Simulation summary

At the r2SCAN level, Sn2Si3C3 [Pm] (+1% (100) biaxial strain, out-of-plane dimension fixed) shows a lowest zone-center optical phonon frequency (negative if imaginary) of 73.05 cm^-1.

At the r2SCAN level, AlGa2BP4 [R3m] shows a cell volume per atom of 18.2 Å^3/atom.

According to PBEsol, Cs2CaH4 [I4/mmm] (remark: without LO-TO splitting) has a highest Γ-point phonon frequency of 1067 cm^-1.

According to SevenNet-l3i5 (machine-learned potential), BiCu2LaO2Te2 [P4mm] has a lowest zone-center optical phonon frequency (negative if imaginary) of -28.78 cm^-1.

According to HSE06, AgHg2GaSe4 (silver mercury gallium selenide) [I-42m] has a theoretical smallest direct gap of 0.583 eV.

At the r2SCAN+D3(BJ)-ATM+SOC level, ZnTeO4 [P2/c] (+3.6% (010) biaxial strain) shows a cell volume per atom of 11.5 Å^3/atom.

At the rMS-RPBEl level, Fr2SnCl4 [I4/mmm] shows a ΔEf of -1.51 eV atom⁻¹.

According to r2SCAN+rVV10, Ge2SeTe [R3m] (uniaxial [1-100] strain of +1.5%) has a theoretical VBM–CBM gap of 0.28 eV.

At the PET-OMAD-S+D3(BJ) (machine-learned potential) level, Ag2HfBr6 (silver hafnium bromide) [P-31m] shows a ΔEf of -1.10 eV atom⁻¹.

At the HSE06 level, TiCu3 [P4/mmm] shows a theoretical VBM–CBM gap of 0.00 eV.

At the r2SCAN level, Cu2SiO4 [I-42d] (+0.8% (001) biaxial strain) shows a cell length a of 7.095 Å, a density of 4.622 g/cm3, an average distance from each atom to its closest neighbor of 1.719 Å, a d_min(Si–first shell) of 1.631 Å, a longest Si bond length in the first coordination shell of 1.631 Å and a strain component in the direction normal to (001) of -1.564 %.

At the LDA level, BaCaAs2 (barium calcium arsenide) [P-6m2] (uniaxial [1-100] strain of +1%) (remark: without LO-TO splitting) shows a highest Γ-point phonon frequency of 228 cm^-1.

At the MACE-MPA-0 (machine-learned potential) level, Cd4Mg3S5Se2 [R3m] (cell parameters taken from Mg3Zn4S5Se2) shows a lowest zone-center optical phonon frequency (negative if imaginary) of 12.13 cm^-1.

At the evGW0@r2SCAN level, Pb5S2Se3 [I4/mmm] (+3% biaxial strain in the (001) plane, other dimensions held) shows a theoretical VBM–CBM gap of 0.83 eV.

According to PET-MAD-S 1.6 (machine-learned potential), intermetallic Ca2Y4PtAu5 [I4/mmm] has a ΔEf of -0.96 eV atom⁻¹.

At the PBEsol level, AuAgS4 (gold silver sulfide) [P2/c] shows a ΔEf of -0.06 eV atom⁻¹.

At the SOGGA level, TiMo2Ru [Immm] shows a density of states N(E) averaged over approximately EF ± 0.2 eV of 0.642 states/eV per atom and a mean Fermi speed of 5.595 10⁵ m/s.

According to PBEsol, intermetallic Fe2Pt3Co [C2/m] has a magnetic moment per atom of 1.48 μB/atom.

According to optB88-vdW, PbSe2 (lead diselenide) [I4/mcm] (uniaxial [100] strain of -0.75%) has an elastic strain energy of 0.114 meV/atom and an axial stress under uniaxial loading (tensile positive) of -0.159 GPa.

At the HSE06 level, ZnMg3Si2O8 [Cm] shows a ΔEf of -2.52 eV atom⁻¹.

According to HSE06+D3, Bi2Se2IBr [Pm] has a lowest zone-center optical phonon frequency (negative if imaginary) of 38.93 cm^-1.

At the r2SCAN level, LaGa2Ge2 (lanthanum gallium germanide) [P-3m1] shows a 300 K lattice-scattering resistivity in the basal plane of 32.61 uOhm cm, a c-axis resistivity due to electron-phonon scattering at 300 K of 138.9 uOhm cm, an electron-phonon coupling strength λ of 0.597 and a conduction-electron mean free path at 300 K of 4.973 nm.

According to PET-OMAD-S (machine-learned potential), Mg2CuAlSe4 (magnesium copper aluminum selenide) [I-42m] (+3% (100) biaxial strain) (remark: without LO-TO splitting) has a highest Γ-point phonon frequency of 337 cm^-1.

At the r2SCAN level, intermetallic SrMgAu2Ga2 [P-3m1] shows a density of states N(E) averaged over approximately EF ± 0.2 eV of 0.320 states/eV per atom.

According to PET-OMat-S (machine-learned potential), intermetallic Ni2AuZn [Cmmm] has a ΔEf of -0.09 eV atom⁻¹.

According to PBEsol+U, La2NbVO8 (lanthanum niobium vanadium oxide) [I-4m2] (remark: doubtful) has a hole effective mass mh* harmonically averaged over directions of 4.445 m₀.

At the r2SCAN level, intermetallic TaZnGaMg [I-4m2] (cell parameters taken from TaZnGaAl) (remark: without LO-TO splitting) shows a highest Γ-point phonon frequency of 401 cm^-1.

According to PBEsol, BaV2O6 (barium metavanadate) [Pbam] (cell parameters taken from BaNb2O6) has a theoretical smallest direct gap of 1.715 eV.

At the LDA level, Ge2S3Se [Pm] (cell parameters taken from Hf2S3Se) shows a theoretical VBM–CBM gap of 0.15 eV.

According to PET-OMAD-S (machine-learned potential), Ga2Al3Sb5 (gallium aluminum antimonide) [C2] has a cell volume per atom of 28.9 Å^3/atom.

According to LDA, intermetallic MnRu2Sn [P4/mmm] has a magnetic moment per atom of 0.78 μB/atom.

At the PBEsol level, intermetallic PdAuNiSn2 [P3m1] (+1% (10-10) biaxial strain) (remark: without LO-TO splitting) shows a highest Γ-point phonon frequency of 213 cm^-1.